compound; symmetry; functional; remark; alloy formation enthalpy from the Amm2 parent compounds Pt5Ag3 and Pd5Ag3 [meV atom⁻¹]
Ag3 Pd4 Pt1; Pm; HSE06; doubtful: it includes the strain energy of another functional's geometry; -2.531
Ag3 Pd3 Pt2; Amm2; HSE06; doubtful: it includes the strain energy of another functional's geometry; -10.28